Simulation summary

Y7Pt2Se2 (010) surface in Imm2, #44, 7.5 Å thick
functional: DFT-r2SCAN
density of states within about 0.2 eV of the Fermi level: 1.113 states/eV per atom

La3N2S (11-20) surface in P-3m1, #164, 9.5 Å thick
functional: optB88-vdW
density of states within about 0.2 eV of the Fermi level: 0.352 states/eV per atom

HfTiVSe6 in Cm, #8, 2D sheet, 1-layer
functional: r²SCAN+SOC
density of states within about 0.2 eV of the Fermi level: 0.332 states/eV per atom
largest spin moment on one atom: 1.457 μB
largest orbital moment on one atom, in size: 0.018 μB

NbMo2Al8, (100) slab, roughly 14 angstroms thick, using the ordered phase's crystallographic axes, outermost aluminum atoms replaced by copper
functional: HISS
density of states within about 0.2 eV of the Fermi level: 0.241 states/eV per atom

Sc2SbSe in P-6m2, (11-20) surface, 9.8 Å film
functional: rev-vdW-DF2
density of states within about 0.2 eV of the Fermi level: 0.534 states/eV per atom

Ba2Pt6AlP (11-20) surface in R-3m, #166, 13.1 Å thick
functional: DFT-HSE06
density of states within about 0.2 eV of the Fermi level: 0.304 states/eV per atom

TaRh2 (001) surface in Cmcm, #63, 3.9 Å thick
functional: DFT-r2SCAN
density of states within about 0.2 eV of the Fermi level: 0.936 states/eV per atom

EuPd3 (111) surface in Pm-3m, #221, 4.7 Å thick
functional: DFT-HSE06
density of states within about 0.2 eV of the Fermi level: 0.736 states/eV per atom
spin polarisation near the Fermi level: 41.29 %
largest spin moment on one atom: 6.931 μB

Sr6Pt2Pd in P-31m, #162
functional: TASK
density of states within about 0.2 eV of the Fermi level: 0.411 states/eV per atom

AgCu (11-20) surface in R-3m, #166, 6.9 Å thick
functional: vdW-DF-cx
remark: doubtful
density of states within about 0.2 eV of the Fermi level: 0.276 states/eV per atom

Nb3V4Sn2 (11-20) surface in P-3m1, #164, 4.5 Å thick
functional: DFT (LDA)
density of states within about 0.2 eV of the Fermi level: 1.242 states/eV per atom

SrPuO4 (11-20) surface in R-3m, #166, 7.8 Å thick
functional: DFT-PBEsol
remark: doubtful
density of states within about 0.2 eV of the Fermi level: 0.671 states/eV per atom
spin polarisation near the Fermi level: 100 %

TiAu3Zn3 (10-11) surface in R-3, #148, 11.0 Å thick
functional: DFT-PBEsol
density of states within about 0.2 eV of the Fermi level: 0.527 states/eV per atom
largest spin moment on one atom: 0.000 μB

FeIr2 in P-3m1
functional: vdW-DF-cx
density of states within about 0.2 eV of the Fermi level: 1.007 states/eV per atom
mean Fermi velocity: 4.559 10⁵ m/s
spin polarisation near the Fermi level: -6.28 %
largest spin moment on one atom: 2.466 μB

Cs2TcBr4I2 (101) surface in I4/mmm, #139, 12.4 Å thick
functional: DFT-PBEsol
density of states within about 0.2 eV of the Fermi level: 1.381 states/eV per atom

Ti4CO5 in C2/m
functional: DFT-PBEsol
density of states within about 0.2 eV of the Fermi level: 0.399 states/eV per atom
shear modulus (Hill average): 87.77 GPa
Young's modulus (Hill average): 219.8 GPa
Poisson's ratio (Hill average): 0.252
longitudinal speed of sound in a polycrystal: 7.754 km/s
transverse speed of sound in a polycrystal: 4.463 km/s